Computed values

Q: What does vdW-DF-cx give for calcium yttrium arsenide (CaY2As2) (P4/mbm) (remark: doubtful: it includes the strain energy of another functional's geometry)?
A: The E_f is -1.3 eV per atom.